- gaseous NiCl2, name: nickel dichloride: binary-encounter-Bethe (BEB) theory on G0W0 levels//ωB97X-D3(BJ) (remark: not checked against measurements) total electron-impact ionization cross section at 12 eV 0.0110 Å², total electron-impact ionization cross section at 15 eV 1.19 Å², total electron-impact ionization cross section at 20 eV 3.38 Å², total electron-impact ionization cross section at 30 eV 6.30 Å², total electron-impact ionization cross section at 50 eV 8.82 Å², total electron-impact ionization cross section at 70 eV 9.44 Å²
- gaseous C2F5Br, name: bromopentafluoroethane: binary-encounter-Bethe (BEB) theory on G0W0 levels//ωB97X-D3(BJ) (remark: not checked against measurements) total electron-impact ionization cross section at 12 eV 0.0170 Å², total electron-impact ionization cross section at 15 eV 0.695 Å², total electron-impact ionization cross section at 20 eV 2.38 Å², total electron-impact ionization cross section at 30 eV 6.06 Å², total electron-impact ionization cross section at 50 eV 10.0 Å², total electron-impact ionization cross section at 70 eV 11.6 Å²